Calculated properties

clean copper (111) surface, bis(ethylcyclopentadienyl)ruthenium adsorbed on a full inhibitor layer of butyltrihydroxysilane (bound by Si(nBu)(OH)3 → SiC4H11O3* + ½ H2; 5.4 per nm²), 1.48 nm² cell, gas at 10 Pa by transition-state theory on optB88-vdW//r2SCAN+rVV10 (remark: not checked against measurements; the reference layer relaxed to a lower form; with estimated vibrations) → log10 of the equilibrium fractional coverage by the intact molecule at 250 °C, ignoring reactions -8.5
W(110) + (2×1)-O(3-fold hollow) at θ = 1/2, Mo(CO)6 adsorbed, 1.13 nm² cell, gas at 10 Pa by transition-state theory on rev-vdW-DF2//r2SCAN+rVV10 (remark: not checked against measurements; a bond of the adsorbed molecule is much longer than in the gas) → log10 of the equilibrium fractional coverage by the intact molecule at 250 °C, ignoring reactions -8.2